Computed values

Q: What does DFT-r2SCAN give for an Ir_{i} center in monoclinic hafnium oxide (total magnetic moment 1 μB for q = 0 and 0 μB for q = -1, metastable configuration at q = -1) (remark: one charge is never the lowest (negative U); the host also self-traps holes; such barriers missed their lab check, and real ones can be far lower)?
A: The activation barrier for capture of a hole at charge -1, Marcus model is 0.69 eV.

Task: estimate the DFT-HSE06 result for Au on Si's site next to interstitial F in diamond cubic Si (Fd-3m) (net spin 0 μB at charge +2 and 1 μB at charge +1) (remark: it has rearranged away from the named sites; such barriers missed their lab check, and real ones can be far lower).
Answer: Eb (Marcus), electron capture, q = +2 1.91 eV, ΔEb for hole capture, q = +1 (classical, from potential energy curves along the configuration coordinate) 0.00 eV and activation barrier for capture of a hole at charge +1, Marcus model 0.00 eV